HgZn3Te4 in P3m1 by r2SCAN → computed bandgap energy 0.89 eV
rhombohedral ordered In$_{1.5}$Ga$_{0.5}$O$_3$ in R32 by PBEsol → computed bandgap energy 1.31 eV
monoclinic InAl$_2$N$_3$ in Cc, +1.5% biaxial strain in the (010) plane, other dimensions held by PBE0@PBE → computed bandgap energy 3.71 eV
Al8P3As5 in Amm2 by HSE06@PBE → computed bandgap energy 2.04 eV
monoclinic MoPAs in Cm, +2.4% uniaxial strain along [100], other dimensions held by PBE → computed bandgap energy 0.00 eV
tetragonal Ba$_3$SnTi$_2$O$_9$ in P4/mmm by r²SCAN+D3(BJ)-ATM → computed bandgap energy 2.21 eV
BeCd2HgSe4 in Pm by PBEsol → computed bandgap energy 0.34 eV
YHf2Zr in P-6m2, at 1.5 GPa by LAK → computed bandgap energy 0.00 eV
tetragonal ordered Hf$_{0.25}$Zr$_{0.75}$O$_2$ in P-4m2 by HSE06@PBE → computed bandgap energy 6.14 eV
trigonal YGaN$_2$ in P3m1, -1.2% biaxial strain in the (0001) plane by HSE06 → computed bandgap energy 2.18 eV
orthorhombic Na$_2$TaNbO$_6$ in Pmm2 by PBE → computed bandgap energy 2.17 eV
cubic SrSnO$_3$ by GW (G0W0 from PBE) → computed bandgap energy 3.58 eV; vs lab value: SrSnO3 (Pnma): band gap 4.16 eV